Calculations on Ti5AlC2 (P-6m2) with r2SCAN (remark: doubtful) yield a ρ_ab (phonon-limited, 300 K) of 20.54 micro-ohm cm, a 300 K lattice-scattering resistivity along c of 200.6 micro-ohm cm, a λ_ep of 1.929 and an electronic mean free path at room temperature of 8.254 nm.

Calculations on ZrNbAlC (P-3m1) with r2SCAN yield a ρ_ab (phonon-limited, 300 K) of 33.17 micro-ohm cm, a 300 K lattice-scattering resistivity along c of 59.01 micro-ohm cm, a λ_ep of 0.352 and an electronic mean free path at room temperature of 7.311 nm.

With PBEsol, we obtain for AgNi2In (P6_3/mmc) (same cell size and shape as MgNi2In) a ρ_ab (phonon-limited, 300 K) of 13.68 micro-ohm cm, a 300 K lattice-scattering resistivity along c of 12.16 micro-ohm cm, a λ_ep of 0.314 and an electronic mean free path at room temperature of 8.212 nm.

With PBEsol, we obtain for TiCoAl (I4mm) ([001] axis strained uniaxially by -1.5%) a ρ_ab (phonon-limited, 300 K) of 46.82 micro-ohm cm, a 300 K lattice-scattering resistivity along c of 36.37 micro-ohm cm, a λ_ep of 0.507 and an electronic mean free path at room temperature of 3.421 nm.